Pb2HgS2I2 [C2/m] by DFT (PBEsol) (remark: without LO-TO splitting) → top optical phonon 356 cm⁻¹
Ag2Cu [C2/m] by SG4 → density of states within about 0.4 eV of the Fermi level 0.296 states/eV per atom
MnAl [Pm-3m], Mg_Al defect, on 1 of 16 sublattice sites by BEEF-vdW (remark: doubtful: it includes the strain energy of another functional's geometry) → substitution energy 0.97 eV
Pt2Pd2Sn, film with its surfaces parallel to the (100) planes, film thickness ca. 9 Å, Miller indices {100} in the underlying tetragonal lattice, Ni substitution at the outermost Pd positions by BEEF-vdW → work function 5.00 eV
Y6As2PS3 [P-1] by r²SCAN-L → density of states within about 0.4 eV of the Fermi level 0.328 states/eV per atom
CaSn2S5 [Pmmn], neutral Sn interstitial, 32-atom cell, from the pure elements by PET-OMat-S+D3(BJ) (machine-learned potential) → defect formation energy -0.65 eV
Sc3AuO6 [P-1], neutral O vacancy (next to 4 Sc), 30-atom cell, from the pure elements by r²SCAN+D3(BJ) → defect formation energy 3.29 eV
BeGeN2 [Pna21], (100) surface, t_film = 5.1 Å by DFT (PBEsol) → electron affinity 3.60 eV
Cd2Ge2As3P [C2] by DFT (PBEsol) → volume 24.2 Å³ per atom
K2Al2SeS3 [P1] by DFT (PBEsol) → mean electron mass 0.31 electron masses
BiSbSe3 [Pmn21], isolated sheet, 1L by r²SCAN+D4 → mean electron mass 0.16 electron masses
InSnBi [F-43m], (110) surface, 5.2 Å film by DFT-LDA → work function 4.33 eV
MoReS3Se [Cm], isolated sheet, 1L by r²SCAN+D3(BJ) → cleavage energy 0.49 J/m²
Ba8SnGe3P8 [P1] by PET-MAD-S 1.6 (machine-learned potential) → bulk modulus 38 GPa
Y4CoPd [C2/c], (001) surface, t_film = 5.1 Å by r2SCAN meta-GGA → mean distance to the nearest neighbour 2.577 Å, distance between the film's outermost nuclei 4.001 Å, shortest distance between two atoms 2.465 Å
Sc7CoCl12 [R-3], neutral Cl interstitial, 40-atom cell by GAM → net spin moment of the cell 1 μB, largest spin moment on one atom 0.233 μB
W3Rh5 [Amm2], Nb_W defect (site 1 of 3), on 1 of 12 sublattice sites by OFR2 (remark: doubtful: it includes the strain energy of another functional's geometry) → substitution energy -0.76 eV
CdAlAsSe [R3m], (11-20) surface, t_film = 6.2 Å by DFT (PBEsol) → surface energy 0.56 J/m²
K2Mn3S4 [P2/c], H_i (q = 0) defect, 36-atom host supercell, chemical potentials taken from the elemental phases by HSE06 hybrid DFT (remark: not the ground state; doubtful: it includes the strain energy of another functional's geometry) → defect formation energy 1.02 eV
Ba2CaCr2O6 [I4/mmm] by HISS → computed widest gap near the Fermi level 2.644 eV, computed gap between filled and empty levels 2.644 eV, largest spin moment on one atom 2.530 μB
CuIn2Sb2 [P21/c], (001) surface, t_film = 5.6 Å by DFT (PBEsol) → surface energy 0.44 J/m²
YScAlN3 [Cm] by DFT-LDA (remark: doubtful: it includes the strain energy of another functional's geometry) → energy of mixing from Sc2AlN3 and Y2AlN3 in the C2/m structure 51.52 meV/atom
La3Cr2N6 [I4/mmm], (101) surface, 7.5 Å film by r2SCAN meta-GGA (remark: doubtful) → surface energy 1.13 J/m²
Cr3Rh4 [C2/m] by WC → density of states within about 0.2 eV of the Fermi level 1.161 states/eV per atom
Ba2PtCuZn6 [R-3m], (11-20) surface, t_film = 9.9 Å by r2SCAN meta-GGA → density of states within about 0.2 eV of the Fermi level 0.460 states/eV per atom
WAl5 [P-1], V_W (q = 0) defect, 36-atom simulation cell, W-rich chemical potentials by DFT (PBEsol) → defect formation energy 2.49 eV
Mg7In2 [P-31m], (10-10) surface, t_film = 9.5 Å by r2SCAN meta-GGA → surface energy 0.67 J/m²
ScSiSe3 [R-3], isolated sheet, 1L by r2SCAN meta-GGA → ionization potential 6.49 eV
Pb2CdSnSe4 [R3m], (11-20) surface, t_film = 4.2 Å by r2SCAN meta-GGA → surface energy 0.17 J/m²
TiAl3N4 [I4/mmm] by DFT-LDA → density of states within about 0.4 eV of the Fermi level 0.270 states/eV per atom
Fe4Co3Ni [R-3m], Fe_Co (q = 0) defect (site 2 of 2), 32 atoms/cell by r2SCAN meta-GGA → mean outward shift of the defect site's first shell of neighbours 0.002 Å, largest shift of a host atom 0.008 Å
PbCd3Se2Te2 [Pm], Te_Pb (q = 0) defect, 32 atoms/cell by HSE06 hybrid DFT → mean outward shift of the defect site's first shell of neighbours -0.074 Å, largest shift of a host atom 0.302 Å